DFT results

TiNbMo14 in Cmmm / r²SCAN+D3(BJ) / electronic density of states near the Fermi level (within about 0.4 eV): 0.522 states/eV per atom
Nb2MoN3 in P-6m2, C substituting for N (site 2 of 3), 1 in 24 / r²SCAN+SOC / electronic density of states near the Fermi level (within about 0.4 eV): 0.389 states/eV per atom
rock-salt LuSe / DFT (PBEsol) / electronic density of states near the Fermi level (within about 0.4 eV): 0.428 states/eV per atom
K3Mn2O8 in R-3m, neutral K vacancy (6-fold site), 26-atom cell / DFT (r2SCAN) / electronic density of states near the Fermi level (within about 0.4 eV): 0.319 states/eV per atom / spin polarization near the Fermi level: 63.49 % / net μ_spin per cell: 1 μ_B / highest spin magnetic moment among all atomic sites: 0.423 μ_B
monoclinic Y8C4Bi in C2/m, V_Y⁰ center (site 4 of 4), 26-atom cell / r²SCAN+SOC / electronic density of states near the Fermi level (within about 0.4 eV): 0.563 states/eV per atom
Ti3HfCN3 in Amm2, neutral N vacancy (next to 1 Hf and 5 Ti), 32-atom cell / DFT (r2SCAN) / electronic density of states near the Fermi level (within about 0.4 eV): 0.364 states/eV per atom
cubic InCu4Ag in F-43m / rMS-RPBEl / electronic density of states near the Fermi level (within about 0.4 eV): 0.349 states/eV per atom
δ-WN in P-6m2, Co_W center, 1 in 18 / DFT (r2SCAN) / electronic density of states near the Fermi level (within about 0.4 eV): 0.444 states/eV per atom